With r2SCAN, we obtain for BaSrH2N2 [Amm2] a maximum zone-centre phonon frequency ω_max of the modelled cell of 3260 cm⁻¹ and an enthalpy of mixing ΔH_mix from the Cmcm end members SrHN and BaHN of 24.61 meV atom⁻¹.